compound & system & theory & remark & core-level O 1s binding energy (from the vacuum level of the adsorbate-free surface, calibrated to one measured line) [eV] & core-level O 1s binding-energy shift (relative to the substrate's own line) [eV] \\
\hline
aminated monoclinic HfO2(001) (bridging NH2: 3.8 nm⁻², bridging OH: 3.8 nm⁻²) & surface O atom (bonded to 2 Hf, and to Mo of the adsorbate; 0.1 Å below the adsorbate-free surface's top heavy atom) beside intact adsorbed MoF6, surface coverage 0.95 nm⁻² & PBEsol ΔSCF on r2SCAN+rVV10 geometries & its lab check passed, but had no case like this; the surface is metastable, as it has a lower form; at best metastable, as a reacted form is lower; less sure, as electrons probably drifted into a level that the hole pulls down & 536.03 & 1.21 \\
dried amorphous SiO2, with strained, exposed Si and 1.4 free OH per nm² & surface O atom (bonded to 2 Si, and to Sn of the adsorbate; 0.7 Å below the adsorbate-free surface's top heavy atom) beside intact adsorbed Sn(NMe2)4, coverage 0.69 per nm² & HSE06 ΔSCF on r2SCAN+rVV10 geometries & its lab check passed, but had no case like this; one small patch, and a learned potential made the glass; the surface is metastable, as it has a lower form & 537.15 & -1.01 \\